{"compound": "Cu3Mo2O10", "space_group": "P2_1/c, monoclinic", "method": "DFT-r2SCAN", "cell volume per atom [A^3/atom]": 13.8}
{"compound": "clinopyroxene ZnSiO3", "method": "DFT-r2SCAN", "elastic tensor component C44 [GPa]": 67.9, "elastic tensor component C55 [GPa]": 50.9, "elastic tensor component C66 [GPa]": 48.7, "elastic tensor component C15 [GPa]": 31.4, "elastic tensor component C25 [GPa]": 26.1, "elastic tensor component C35 [GPa]": 21.9}
{"compound": "WCo2Rh", "space_group": "Cmcm, orthorhombic", "method": "DFT-r2SCAN", "electron occupation of the 5d subshell per tungsten atom": 5.0, "DOS-weighted average of E − EF over occupied W 5d states [eV]": -3.38, "electron occupation of the 3d subshell per cobalt atom": 7.8, "DOS-weighted average of E − EF over occupied Co 3d states [eV]": -2.33, "electron occupation of the 4d subshell per rhodium atom": 8.2, "DOS-weighted average of E − EF over occupied Rh 4d states [eV]": -3.45}
{"compound": "MgPdPtCu", "space_group": "F-43m, cubic", "method": "DFT-r2SCAN", "N(EF) with SOC [per eV per atom]": 0.20}
{"compound": "BeSb2F12", "space_group": "P1, triclinic", "method": "r2SCAN+rVV10", "effective mass mn* for electrons 11° away from [1−1−1] [m_e]": 0.82, "electron effective mass along a direction 10° from [100] [m_e]": 0.93, "effective electron mass at 28° to the b* axis [m_e]": 0.96}
{"compound": "Ca4SbTe3", "space_group": "Pm-3m, cubic", "method": "r2SCAN+rVV10", "plasma energy [eV]": 2.21, "√⟨v_F²⟩ [×10⁵ m/s]": 3.26, "resistivity–mean free path product (ρλ) [×10⁻¹⁶ Ω m²]": 35.4}
{"compound": "LaPO4", "space_group": "Pnma, orthorhombic", "method": "DFT-r2SCAN", "electron occupation of the 5d subshell per lanthanum atom": 1.0, "VBM-referenced center of mass of the occupied La 5d partial DOS [eV]": -3.31, "electron occupation of the 4f subshell per lanthanum atom": 0.2, "VBM-referenced center of mass of the occupied La 4f partial DOS [eV]": -2.17, "electron occupation of the 3p subshell per phosphorus atom": 1.0, "VBM-referenced center of mass of the occupied P 3p partial DOS [eV]": -4.90}
{"compound": "RbCaCoBr5", "space_group": "C2/c", "method": "r2SCAN+U+rVV10", "average cobalt spin moment with its induced spin polarisation included [μ_B]": 3}